r2SCAN+rVV10 gives Th2CCl3 (C2/m) an electron eff. mass (4° off the (100) normal) of 2.6 m_e, an electron mass parallel to the b-axis of 5.2 m_e and an electron effective mass along a direction 4° from [001] of 8.6 m_e.
r2SCAN+rVV10 predicts that Li₂TlVSe₄ (I4̄2m) has an electron effective mass in the ab plane of 2.5 m_e and an electron mass parallel to the c-axis of 0.98 m_e.
r2SCAN+U gives ZrVO₄ (I4₁md) an electron effective mass in the ab plane of 1.7 m_e and an electron mass parallel to the c-axis of 1.7 m_e.
r2SCAN+rVV10 gives CsYBe₂Cl₈ (R3̄) an electron effective mass in the ab plane of 2.7 m_e and an electron mass parallel to the c-axis of 27 m_e.
r2SCAN+rVV10 gives C12H12F12 (P-1) an electron effective mass at 17° from [011̄] of 1.6 m_e, an effective mass mn* for electrons 13° away from the a axis of 2.4 m_e and an electron effective mass at 14° from [011] of 4.3 m_e.
r2SCAN+rVV10 gives BaSnOTe (Pnma) an electron mass parallel to the b-axis of 0.14 m_e, an electron mass parallel to the a-axis of 0.30 m_e and an electron mass parallel to the c-axis of 2.4 m_e.
r2SCAN gives ZnOs₂O₆ (P4₂/mnm) an electron effective mass in the ab plane of 1.4 m_e and an electron mass parallel to the c-axis of 1.4 m_e.
r2SCAN+U+rVV10 gives TlCaCo₂Br₈ (P1̄) an electron effective mass at 25° from the normal to the ac plane of 1.8 m_e, an electron effective mass at 14° from [101] of 4.5 m_e and an effective mass mn* for electrons 25° away from the a axis of 30 m_e.
r2SCAN+U gives BaCoTaO₅ (C2/c) an electron effective mass at 15° from [101̄] of 15 m_e, an electron mass parallel to the b-axis of 21 m_e and an electron effective mass at 10° from [101] of 32 m_e.
r2SCAN+rVV10 gives Ba₄OCl₆ (P6₃mc) an electron effective mass in the ab plane of 0.66 m_e and an electron mass parallel to the c-axis of 0.44 m_e.
r2SCAN+rVV10 gives ZnPtCl6 (C2) an electron effective mass at 7° from [101] of 1.2 m_e, an electron mass parallel to the b-axis of 4.4 m_e and an electron effective mass at 7° from [101̄] of 16 m_e.
r2SCAN+rVV10 gives RbNaLiP (R3m) an electron effective mass in the ab plane of 0.20 m_e and an electron mass parallel to the c-axis of 0.18 m_e.
r2SCAN+U predicts that ZnMn₂O₄ (Fddd) has an electron mass parallel to the b-axis of 0.80 m_e, an electron mass parallel to the a-axis of 1.2 m_e and an electron mass parallel to the c-axis of 3.2 m_e.
r2SCAN+U predicts that Mg₃Cr₂O₈ (C222₁) has an electron mass parallel to the c-axis of 9.4 m_e, an electron mass parallel to the a-axis of 19 m_e and an electron mass parallel to the b-axis of 42 m_e.
r2SCAN+rVV10 gives MgGa₂Se₄ (R3̄m) an electron effective mass in the ab plane of 0.13 m_e and an electron mass parallel to the c-axis of 0.21 m_e.
r2SCAN gives Ba2TiO3(TeO3) (R3) an electron effective mass in the ab plane of 1.8 m_e and an electron mass parallel to the c-axis of 1.9 m_e.
r2SCAN+rVV10 predicts that C₂₂H₂₄O₆S₂ (P1̄) has an electron eff. mass (15° off the (100) normal) of 5.1 m_e and an electron effective mass at 15° from the b axis of 7.7 m_e.
r2SCAN gives Na2Re3S6 (C2/c) an electron mass parallel to the a-axis of 1.5 m_e, an electron effective mass perpendicular to the ab plane of 2.2 m_e and an electron mass parallel to the b-axis of 4.8 m_e.
r2SCAN predicts that BaReN₃ (C2/c) has an electron effective mass along a direction 5° from [001] of 1.6 m_e, an electron mass parallel to the b-axis of 3.8 m_e and an electron eff. mass (5° off the (100) normal) of 5.9 m_e.
r2SCAN gives UON (Pnma) an electron mass parallel to the b-axis of 3.5 m_e, an electron mass parallel to the a-axis of 8.6 m_e and an electron mass parallel to the c-axis of 17 m_e.
r2SCAN+U predicts that Ba2CeNbO6 (C2/m) has an electron mass parallel to the b-axis of 0.59 m_e, an electron effective mass along a direction 4° from [001] of 0.65 m_e and an electron eff. mass (4° off the (100) normal) of 5.9 m_e.
r2SCAN+rVV10 gives BeIn2Po4 (I-4) an electron effective mass in the ab plane of 0.064 m_e and an electron mass parallel to the c-axis of 0.11 m_e.
r2SCAN gives Rb₂GaPu₃O₁₂ (C2/m) an electron effective mass along a direction 27° from the reciprocal axis c* of 3.5 m_e, an electron mass parallel to the b-axis of 7.2 m_e and an electron effective mass at 5° from [101̄] of 8.0 m_e.
r2SCAN+rVV10 predicts that K₈Sb₂Se (Immm) has an electron mass parallel to the a-axis of 0.21 m_e, an electron mass parallel to the c-axis of 0.22 m_e and an electron mass parallel to the b-axis of 0.22 m_e.
r2SCAN+rVV10 gives Fr2Cd2Te3 (C2/m) an electron mass parallel to the b-axis of 0.21 m_e, an electron effective mass along a direction 17° from the reciprocal axis c* of 0.39 m_e and an effective mass mn* for electrons 17° away from the a axis of 2.2 m_e.
r2SCAN+U gives SnGeVO₆ (P4₂nm) an electron effective mass in the ab plane of 2.9 m_e and an electron mass parallel to the c-axis of 24 m_e.
r2SCAN+rVV10 gives RbBeP (C2/m) an electron mass parallel to the b-axis of 0.44 m_e, an electron effective mass at 10° from [101] of 0.91 m_e and an electron effective mass along a direction 22° from [001] of 5.1 m_e.
r2SCAN+U gives Cs₂TiF₅ (Pmmm) an electron mass parallel to the a-axis of 5.8 m_e.
r2SCAN predicts that NaCaTmF₆ (P3) has an electron effective mass in the ab plane of 0.56 m_e and an electron mass parallel to the c-axis of 0.60 m_e.
r2SCAN+rVV10 predicts that C₁₂H₉N₃O₂S (P1̄) has an electron effective mass at 12° from the b axis of 4.4 m_e and an electron eff. mass (22° off the (100) normal) of 15 m_e.
r2SCAN+U gives BaFeAtO₆ (P312) an electron effective mass in the ab plane of 0.75 m_e and an electron mass parallel to the c-axis of 1.2 m_e.
r2SCAN+rVV10 gives Tl₂ScGaCl₆ (R3̄) an electron effective mass in the ab plane of 1.4 m_e and an electron mass parallel to the c-axis of 0.95 m_e.